Computed values

compound	space group	system	method	remark	result
NbW<sub>3</sub>	P4/mmm	neutral Nb<sub>W</sub> (next to 8 W), cell size N<sub>atoms</sub> = 32	DFT-PBEsol	-	mean radial shift ⟨Δr⟩ of the defect's first neighbours (negative if inward) 0.017 Å; maximum host-atom displacement 0.017 Å
ordered ZnS<sub>0.8</sub>Te<sub>0.2</sub> (100) surface	I-4m2	5.9 Å thin film	r2SCAN+D3(BJ)	doubtful: it includes the strain energy of another functional's geometry	E<sub>surf</sub> 0.64 J m⁻²